{"compound": "Cu_Ru at the Σ5 (210)[001] STGB of CsCl-type RuAl", "system": "substituted for Ru where the boundary is most open, one solute atom per 1.19 nm² of grain boundary", "method": "r²SCAN", "remark": "not checked against measurements", "energy change on moving the solute from a substitutional site in bulk RuAl to the segregation site [eV]": 0.05}
{"compound": "Ti in place of Al at the RuAl(110) / TiN(111) (N-terminated) coincidence interface", "system": "solute on the most open Al site, one per 1.64 nm², 13:21 cell match, 11.3° rotation, TiN strain 1.7% and -1.2%", "method": "r²SCAN", "remark": "not checked against measurements; an idealized interface, with no sites tried inside the TiN", "energy change on moving the solute from a substitutional site in bulk RuAl to the segregation site [eV]": 0.03}